Computed values

MACE-MPA-0 (machine-learned potential) predicts that hexagonal Tl₃Cl₂I (P-6m2) has a bulk modulus of 18 GPa.